{"formula": "Bi5SbTe2S7", "sg": "Cm", "xc": "PBE0", "calculated electronic band gap [eV]": 1.44}
{"formula": "SnZrSe4", "sg": "Cmc21", "case": "2D sheet, 3 layers", "xc": "HSE12s", "calculated electronic band gap [eV]": 1.15}
{"formula": "CuBaPS4(100)", "sg": "I-4", "case": "16.9 Å film", "xc": "HSE", "calculated electronic band gap [eV]": 3.30}
{"formula": "Al4N2PAs", "sg": "P3m1", "xc": "HSE", "calculated electronic band gap [eV]": 0.00}
{"formula": "TlScGeCl6", "case": "slab cut parallel to the (11-20) plane, about 10 Å thick (on the ordered crystal's own axes)", "xc": "N12-SX", "calculated electronic band gap [eV]": 4.15}
{"formula": "CuBaF6", "sg": "R-3m", "xc": "DFT-LDA", "calculated electronic band gap [eV]": 0.00}
{"formula": "Al3Ga2Sb4P", "sg": "Cm", "xc": "N12", "calculated electronic band gap [eV]": 0.59}
{"formula": "NiBiTe", "sg": "P3m1", "xc": "HSE", "calculated electronic band gap [eV]": 0.00}